Cs<sub>3</sub>N<sub>2</sub>Br<sub>9</sub> (space group Imm2) | r2SCAN meta-GGA | E<sub>f</sub> -0.87 eV/atom